First-principles data

Within PET-OMat-S (machine-learned potential), the (100) surface of Pb4S2SeTe in C2/m (14.1 Å film) is found to have an E_surf of 0.35 J/m².